Simulation summary

1. Cl-covered Si(001)-(2×1) with rebonded SB step edges, apart from the reacting sites, reaction Cl* + H* → HCl(g) (recombinative desorption) at two neighbouring rebonded atoms at a step's foot (Si-Cl and Si-H), 4.73 nm² surface cell: transition-state theory on HSE06-D3(BJ)//r²SCAN+rVV10 with a ωB97M-V cluster correction (remark: r2SCAN+rVV10 missed its lab check on barriers; the products lie above the transition state; the saddle may be that of another motion) log10 of the rate constant in s⁻¹ at 400 °C -8.0, log10 of the rate constant in s⁻¹ at 600 °C -2.9, log10 of the rate constant in s⁻¹ at 800 °C 0.3, log10 of the rate constant in s⁻¹ at 1000 °C 2.6
2. H-terminated Si(001)-(2×1) except at the reaction site, reaction SiHCl3(g) → SiHCl2* + Cl* (dissociative adsorption) at the two atoms of one dimer (bare Ge and bare Ge), 2.36 nm² surface cell: transition-state theory on HSE06-D3(BJ)//r²SCAN+rVV10 (remark: r2SCAN+rVV10 missed its lab check on barriers) log10 of the surface reaction rate constant in s⁻¹, starting from the adsorbed state, at 800 °C 10.0, log10 of the surface reaction rate constant in s⁻¹, starting from the adsorbed state, at 1000 °C 10.3
3. adsorbate-free Mo(110), reaction aniline → NHPh* + H* (dissociative adsorption), 1.12 nm² surface cell: transition-state theory on r²SCAN+rVV10 (remark: this method missed its lab check on barriers) log10 of the surface reaction rate constant in s⁻¹, starting from the adsorbed state, at 100 °C 3.2, log10 of the surface reaction rate constant in s⁻¹, starting from the adsorbed state, at 200 °C 5.3, log10 of the surface reaction rate constant in s⁻¹, starting from the adsorbed state, at 300 °C 6.7, log10 of the surface reaction rate constant in s⁻¹, starting from the adsorbed state, at 400 °C 7.7
4. otherwise clean Si(001)-(2×1) with one subsurface C atom directly below the reaction site, reaction PH2* → PH* + H* (decomposition of an adsorbed fragment; the group's H moves to a surface Si atom that is three or more bonds from its site, and its P atom bonds to a surface Si atom that is two bonds from its site) at the two atoms of one dimer (Si-PH2 and Si-H), 2.36 nm² surface cell: transition-state theory on HSE06-D3(BJ)//r²SCAN+rVV10 (remark: r2SCAN+rVV10 missed its lab check on barriers) log10[k(400 °C)/s⁻¹], starting from an intermediate 7.0, log10[k(600 °C)/s⁻¹], starting from an intermediate 8.4, log10[k(800 °C)/s⁻¹], starting from an intermediate 9.2, log10[k(1000 °C)/s⁻¹], starting from an intermediate 9.8
5. H-terminated Si(001)-(2×1) except at the reaction site, reaction SiH2Cl2(g) → SiH2Cl* + Cl* (dissociative adsorption; SiH2Cl goes to the Sn atom and Cl to the Si atom) at the two atoms of one dimer (bare Si and bare Sn), 2.36 nm² surface cell: transition-state theory on r²SCAN+rVV10 (remark: this method missed its lab check on barriers; a barrierless path may exist) log10 of the surface reaction rate constant in s⁻¹, starting from the adsorbed state, at 800 °C 10.3, log10 of the surface reaction rate constant in s⁻¹, starting from the adsorbed state, at 1000 °C 10.5
6. amorphous SiO2 with 4.1 Si-CH3 per nm², etch step (*O)3Si(CH3) + HF(g) + HF(g) → (*O)2SiF(CH3) + *OH + HF(g) (HF breaking the Si-O back bond, with a second HF as the proton's relay), at the Si that starts bonded to O at 1.62, O at 1.64, O at 1.67 and C at 1.85 Å, whose 1.62 Å bond breaks, 1.45 nm² cell: transition-state theory on HSE06-D3(BJ)//r²SCAN+rVV10 with a CCSD(T) cluster correction (remark: r2SCAN+rVV10 missed its lab check on barriers; may include the release of crowding strain; one patch of a glass that a learned potential made; one site of one small amorphous model) log10 k (k in s⁻¹, reaction from the adsorbed state, 25 °C) -4.6, log10 k (k in s⁻¹, reaction from the adsorbed state, 250 °C) 2.0, log10 k (k in s⁻¹, reaction from the adsorbed state, 600 °C) 5.5
7. fluorinated α-Al2O3 (0001) surface with an F coverage of 15.3 nm⁻², ligand transfer F* + Si(CH3)4 → CH3* + SiF(CH3)3, which hands CH3 to a top Al atom (originally bonded to 3 O and 3 F), 1.37 nm² surface cell: transition-state theory on ωB97M-V//r²SCAN+rVV10 (remark: r2SCAN+rVV10 missed its lab check on barriers; a surface atom is also pulled from its site) log10 of the surface reaction rate constant in s⁻¹ at 150 °C, from the adsorbed state -25.7, log10 of the surface reaction rate constant in s⁻¹ at 250 °C, from the adsorbed state -18.2, log10 of the surface reaction rate constant in s⁻¹ at 350 °C, from the adsorbed state -13.1
8. clean AlAs(110) surface, reaction P (adatom) + As (top layer) → P (top layer) + As (adatom) (an adatom's exchange into the top layer), 1.36 nm² surface cell: transition-state theory on r²SCAN+rVV10 (remark: not checked against measurements; a lower path may exist) log10 of the rate constant in s⁻¹ at 400 °C 6.8, log10 of the rate constant in s⁻¹ at 550 °C 7.9, log10 of the rate constant in s⁻¹ at 700 °C 8.6